Compound & Case & Functional & Remark & Thermodynamic charge-state transition energy (+1/0) measured from the valence band top of amorphous InGaZnO4 [eV] & EC − Et (+1/0, a-InGaZnO4) [eV] & Thermodynamic charge-state transition energy (+1/0) measured from the valence band top of amorphous SiO2 [eV] & EC − Et (+1/0, a-SiO2) [eV] \\
\hline
O vacancy in the vicinity of the a-InGaZnO4/a-SiO2 interface (model no. 2) & 5.2 Å from interface 1 in a-InGaZnO4, coordinated by 1 Ga, 1 In and 2 Zn & HSE06 & one site in one model; a metastable level; the glass itself may hold the carrier; not converged with the cell's size; this method missed its lab check & 2.04 & 0.58 & 3.49 & 3.98 \\